Compound; Symmetry; Functional; Volume per atom [Å³ per atom]
BaSrTcO4; #107; DFT (r2SCAN); 14.8
VCo4Ni2; #1; DFT (r2SCAN); 10.9